First-principles data

DFT-HSE06 predicts that interstitial Pt in ferroelectric lithium tantalate (space group R3c) (with the pure elements as reservoirs) (remark: a lower state may be missing; the guest may have taken a host atom's site; a hybrid suits this metal reservoir poorly; not checked against measurements) has a formation energy with Fermi level in mid gap of 2.50 eV, a most stable charge with Fermi level in mid gap of 4 e, a formation energy with Fermi level at valence band top (charge +5) of -8.85 eV, a formation energy with Fermi level at valence band top (charge +4) of -8.35 eV and a formation energy with Fermi level at valence band top (charge +2) of -1.99 eV.